| crystal | symmetry | case | method | remark | result |
|---|---|---|---|---|---|
| Ge4SSe3 | P4/mmm | - | PET-OMAD-S (machine-learned potential) | without LO-TO splitting | maximum zone-center phonon frequency (no LO-TO splitting) 187 cm-1 |
| tetragonal Au1 Ba1 P1 | I-4m2, no. 119 | using the SrAuP cell parameters | r2SCAN | - | density of states within about 0.2 eV of the Fermi energy 0.099 states/eV per atom; Hill shear modulus 42.32 GPa; Young's modulus (Voigt–Reuss–Hill average) 111.2 GPa; elastic tensor component C11 154.1 GPa; elastic tensor component C12 76.30 GPa; elastic tensor component C13 65.01 GPa |
| trigonal Al4 As5 In2 Sb1 | P3m1, no. 156 | - | PET-MAD-S 1.6 (machine-learned potential) | - | bulk modulus B0 61 GPa |
| monoclinic As2 Cs1 O7 V1 | C2, no. 5 | +4.5% biaxial (010) strain at constant perpendicular cell length | LAK | - | largest local magnetic moment (spin contribution) 1.867 μ_B |
| Hf | Im-3m | - | rev-vdW-DF2 | - | density of states within about 0.2 eV of the Fermi energy 1.873 states/eV per atom; average band velocity magnitude at EF 3.973 10⁵ m/s |
| hexagonal N2 W1 Zn1 | P6_3mc, no. 186 | under 20 GPa pressure | LDA | - | density of states within about 0.2 eV of the Fermi energy 0.017 states/eV per atom |
| Zn2Cd2SSeTe2 | Amm2 | -0.8% biaxial strain in the (001) plane | PBEsol | - | volume per atom 26.9 Å³ per atom |
| tetragonal Mn1 Pt9 Ta2 | P4/mmm, no. 123 | using the Zr2MnPt9 cell parameters | r2SCAN | - | polycrystalline shear wave velocity 2.340 km s⁻¹; θD from the mean sound velocity 309.7 K |